formula  system  method  remark  ¹⁷O QCC (C_Q) [MHz]  EFG tensor asymmetry
amorphous InGaZnO₄ with a low mass density of 5.53 g cm⁻³  O atom (bonded to 2 Ga and 1 Zn; to 3 Ga and 1 Zn without the defect; 3.39 Å from the defect) at an O vacancy (charge +2; the missing O was bonded to 2 Ga and 1 Zn; nearest metals Ga at 1.8 Å, Zn at 2.0 Å, Ga at 2.1 Å, Ga at 3.3 Å and Ga at 3.7 Å)  r2SCAN  such values missed their lab check; a learned potential made the glass  5.18  0.23